LuZrIr2 (Fm-3m)
functional: r2SCAN
magnetization M: 0.00 μB per atom

GaSeBr (P3m1)
functional: HSE06+D3
magnetization M: 0.00 μB per atom

Na4ZrTe4 (Pnma)
functional: r²SCAN+rVV10
magnetization M: 0.00 μB per atom

Ti2NbH2 (I4/mmm)
functional: r2SCAN
magnetization M: 0.00 μB per atom

HfMo2O8 (P4/nnc)
functional: r2SCAN
magnetization M: 0.00 μB per atom

PtRhSeBr5 (P-1)
functional: r²SCAN+rVV10
magnetization M: 0.00 μB per atom

CsKNa (Imma)
functional: r²SCAN+rVV10
magnetization M: 0.00 μB per atom

AcTe (Fm-3m)
functional: r²SCAN+rVV10
magnetization M: 0.00 μB per atom

Ni2BiTe (P-6m2)
functional: r2SCAN
magnetization M: 0.00 μB per atom

TaVTe (P4/nmm)
functional: r²SCAN+rVV10
magnetization M: 0.00 μB per atom

BaSrCu4O4 (I-4m2)
functional: r2SCAN
magnetization M: 0.00 μB per atom

SrZrN2 (P63/mmc)
functional: r²SCAN+rVV10
magnetization M: 0.00 μB per atom

BaCo2Ta8Se8 (P42/m)
functional: PBEsol
remark: the magnetic order is undecided
magnetization M: 0.02 μB per atom

Li2SiSeS4 (Pnma)
functional: r2SCAN
magnetization M: 0.00 μB per atom

MgRh2Si (Fm-3m)
functional: PBEsol
magnetization M: 0.00 μB per atom

NaAlSiO4 (I-4)
functional: r2SCAN
magnetization M: 0.00 μB per atom